{"compound": "CaCoNiGe2", "space_group": "I-4m2", "system": "neutral Ge vacancy, 25-atom cell", "method": "r²SCAN", "DOS within ~0.4 eV of EF [states/eV per atom]": 0.511, "electron spin polarization in an energy window around EF [%]": -3.02, "net spin magnetic moment per cell [μB]": 6.793, "largest atomic spin magnetic moment [μB]": 1.753}
{"compound": "CrPt6Ni", "space_group": "P4/mmm", "method": "r²SCAN", "DOS within ~0.4 eV of EF [states/eV per atom]": 1.159, "electron spin polarization in an energy window around EF [%]": 10.09, "largest atomic spin magnetic moment [μB]": 3.040}
{"compound": "Al₉CoMoRu", "space_group": "R3", "system": "gold substituting for cobalt, on 1 of 4 sublattice sites", "method": "HSE", "remark": "doubtful: the cells may be in different spin or electronic states, so their differences needn't come from the stated change", "DOS within ~0.4 eV of EF [states/eV per atom]": 0.157, "electron spin polarization in an energy window around EF [%]": -3.70, "net spin magnetic moment per cell [μB]": 4.727, "largest atomic spin magnetic moment [μB]": 1.725}
{"compound": "Al₄PdPt₃Sr₂", "space_group": "P-4m2", "system": "neutral aluminum vacancy (site 1 of 3), supercell of 30 atoms", "method": "r2SCAN+D3(BJ)", "DOS within ~0.4 eV of EF [states/eV per atom]": 0.437}
{"compound": "Au₅Cr", "space_group": "Cmmm", "method": "GGA-PBEsol", "DOS within ~0.4 eV of EF [states/eV per atom]": 0.421, "largest atomic spin magnetic moment [μB]": 3.647}
{"compound": "Hf₆MnN₂V", "space_group": "Amm2", "method": "GGA-PBEsol", "DOS within ~0.4 eV of EF [states/eV per atom]": 0.957, "electron spin polarization in an energy window around EF [%]": -0.16, "VRH shear modulus G [GPa]": 70.84, "Young's modulus (Voigt–Reuss–Hill average) [GPa]": 186.7, "frequency of the highest optical mode at Γ in the computed cell [cm-1]": 551.4, "largest atomic spin magnetic moment [μB]": 1.116}
{"compound": "Au5In", "space_group": "P4/mmm", "system": "Pb substituting for In, 1 in 4", "method": "GGA-PBEsol", "DOS within ~0.4 eV of EF [states/eV per atom]": 0.330}
{"compound": "Nb3Si2", "space_group": "P4/mbm", "method": "mBEEF", "DOS within ~0.4 eV of EF [states/eV per atom]": 0.531}
{"compound": "MgFeBi2O6", "space_group": "R3", "system": "Sc substituting for Mg, 1 in 4", "method": "LDA", "DOS within ~0.4 eV of EF [states/eV per atom]": 0.257, "electron spin polarization in an energy window around EF [%]": -17.68, "net spin magnetic moment per cell [μB]": 16.22, "largest atomic spin magnetic moment [μB]": 3.865}
{"compound": "ordered Sn₀.₂₅Si₀.₂₅Ge₀.₅", "space_group": "P3m1", "system": "neutral antisite germanium on the silicon sublattice (next to 1 Ge and 3 Sn), supercell of 32 atoms", "method": "LDA", "DOS within ~0.4 eV of EF [states/eV per atom]": 0.096}
{"compound": "Ag₂MgSe₄Te", "space_group": "Imma", "method": "HSE", "DOS within ~0.4 eV of EF [states/eV per atom]": 0.125}
{"compound": "Ca₂CoN₂Ni", "space_group": "Pmmm", "system": "iridium substituting for cobalt, on 1 of 4 sublattice sites", "method": "LDA", "DOS within ~0.4 eV of EF [states/eV per atom]": 0.616, "electron spin polarization in an energy window around EF [%]": -7.35, "largest atomic spin magnetic moment [μB]": 0.197}
{"compound": "Al₇Co₃Ni₄", "space_group": "Pm", "system": "neutral antisite cobalt on the nickel sublattice (site 1 of 4), supercell of 28 atoms", "method": "GGA-PBEsol", "DOS within ~0.4 eV of EF [states/eV per atom]": 0.559, "electron spin polarization in an energy window around EF [%]": 0.84, "net spin magnetic moment per cell [μB]": 0.742, "largest atomic spin magnetic moment [μB]": 0.206}
{"compound": "PoY", "space_group": "Fm-3m", "method": "r²SCAN", "DOS within ~0.4 eV of EF [states/eV per atom]": 0.675}
{"compound": "CrTiV₂", "space_group": "P4/mmm", "system": "neutral hydrogen at an interstitial site, supercell of 32 atoms", "method": "vdW-DF-cx", "DOS within ~0.4 eV of EF [states/eV per atom]": 1.375}
{"compound": "MgSc2Ni", "space_group": "P4/mmm", "method": "GGA-PBEsol", "DOS within ~0.4 eV of EF [states/eV per atom]": 0.807}